{"formula": "Al2AsSb", "sg": "P3m1", "case": "+1% biaxial strain in the (0001) plane, other dimensions held", "xc": "MACE-MPA-0 (machine-learned potential)", "strain energy per atom [meV per atom]": 2.235, "mean biaxial stress (tension positive) [GPa]": 1.312}
{"formula": "Cu1 Hf1 Pd1 Pt1", "sg": "#119", "case": "+1.6% biaxial strain parallel to (001)", "xc": "r²SCAN", "remark": "doubtful", "strain energy per atom [meV per atom]": 6.049}